DFT results

B diffusion along the Σ5 (001) twist grain boundary in fcc Ir by r²SCAN (remark: this method missed its lab check; may depend on the cell's width) → migration barrier of the interstitial B (along [310]) 1.71 eV